First-principles data

formula, space group, theory, volume per atom [Å^3/atom]
Pt₄Na₇Sb, #146, DFT-PBEsol, 26